Simulation summary

With revTPSS, we obtain for FeCoB (P4/mbm) a largest atomic moment of 1.99 μB, a magnetisation of 1.41 T, a size of the spin polarisation at Fermi level of 44 % and a lead of parallel spins over the best other order of 43 meV per magnetic atom. With HSE06, we obtain for Ag4O(NO3)2 (P-4n2) a calculated least direct gap of 2.09 eV, a density of 4.22 g/cm³ and an energy above competing phases of 54 meV/atom. With r²SCAN, we obtain for Nd2Tb4O9 (#12) an energy of formation of -3.76 eV/atom. With r²SCAN, we obtain for NaMn2NS (P4mm) a density of 3.50 g/cm³, an energy above competing phases of 150 meV/atom and a cohesive energy of 3.83 eV/atom. With r2SCAN+rVV10, we obtain for BiRh3S6 (#29) a density of 6.46 g/cm³, an energy above competing phases of 66 meV/atom and a cohesive energy of 4.38 eV/atom. With r2SCAN+rVV10, we obtain for Ag4WTe4 (#2) an energy of formation of -0.06 eV/atom. Calculations on Hf3Si8 (#31) (without spin polarization) with r²SCAN yield a density of 6.24 g/cm³, a cohesive energy of 5.44 eV/atom and a states at Fermi level of 0.216 per eV per atom. With r²SCAN, we obtain for MoCrRh5Pt (#38) an energy of formation of -0.21 eV/atom. With r²SCAN, we obtain for a (1 0 0) slab of cubic lithium iodide a surface energy of 0.11 J/m2. Calculations on a (2 1 0) slab of OsSb2O6 (#2) with r²SCAN yield a surface energy of 0.83 J/m2. With PBEsol, we obtain for Rh3WO8 (P2) a density of 8.26 g/cm³, an energy above competing phases of 41 meV/atom and a states at Fermi level of 0.45 per eV per atom. Calculations on Rb2KZrSeIF4 (#107) with r²SCAN yield a density of 3.51 g/cm³, an energy above competing phases of 65 meV/atom and a cohesive energy of 4.35 eV/atom.